r2SCAN predicts that Nb2Pt (P42/mnm) has a Nb 4d PDOS at E_F (states/eV/Nb atom) of 1.01 and a Pt 5d PDOS at E_F (states/eV/Pt atom) of 0.54.

r2SCAN predicts that VNiRuGa (F-43m, no. 216) has a V 3d PDOS at E_F (states/eV/V atom) of 0.33, a Ni 3d PDOS at E_F (states/eV/Ni atom) of 0.067, a Ru 4d PDOS at E_F (states/eV/Ru atom) of 0.15, a Ga 4s PDOS at E_F (states/eV/Ga atom) of 0.001 and a Ga 4p PDOS at E_F (states/eV/Ga atom) of 0.067.

r2SCAN predicts that Pd2PtP (Pnma) has a Pd 4d PDOS at E_F (states/eV/Pd atom) of 0.24, a Pt 5d PDOS at E_F (states/eV/Pt atom) of 0.32 and a P 3p PDOS at E_F (states/eV/P atom) of 0.33.

r2SCAN gives Ti2Co (Cmcm, no. 63) a Ti 3d PDOS at E_F (states/eV/Ti atom) of 0.90 and a Co 3d PDOS at E_F (states/eV/Co atom) of 0.29.

r2SCAN gives ZrVIr (Imma, no. 74) a Zr 4d PDOS at E_F (states/eV/Zr atom) of 0.53, a V 3d PDOS at E_F (states/eV/V atom) of 0.86 and an Ir 5d PDOS at E_F (states/eV/Ir atom) of 0.30.

r2SCAN+rVV10 gives Ca2EuAsCl3 (P4/mmm, no. 123) a Ca 3d PDOS at E_F (states/eV/Ca atom) of 0.002, a Eu 5d PDOS at E_F (states/eV/Eu atom) of 0.004, a Eu 4f PDOS at E_F (states/eV/Eu atom) of 0.12, an As 4s PDOS at E_F (states/eV/As atom) of 0.00, an As 4p PDOS at E_F (states/eV/As atom) of 0.004 and a Cl 3p PDOS at E_F (states/eV/Cl atom) of 0.00.

r2SCAN predicts that Zn2Sn2As3N (C2, no. 5) has a Zn 3d PDOS at E_F (states/eV/Zn atom) of 0.00, a Sn 5s PDOS at E_F (states/eV/Sn atom) of 0.00, a Sn 5p PDOS at E_F (states/eV/Sn atom) of 0.00, an As 4s PDOS at E_F (states/eV/As atom) of 0.00, an As 4p PDOS at E_F (states/eV/As atom) of 0.004 and a N 2p PDOS at E_F (states/eV/N atom) of 0.002.

r2SCAN gives YGe2 (Cmcm, no. 63) an Y 4d PDOS at E_F (states/eV/Y atom) of 0.53, a Ge 4s PDOS at E_F (states/eV/Ge atom) of 0.023 and a Ge 4p PDOS at E_F (states/eV/Ge atom) of 0.34.